Computed values

When Fe substituting for Sr in NaCl-type strontium monoxide (growth conditions giving the lowest defect formation energy) is calculated with r2SCAN with HSE06 band edges, the defect formation enthalpy with the Fermi energy at midgap is 1.69 eV.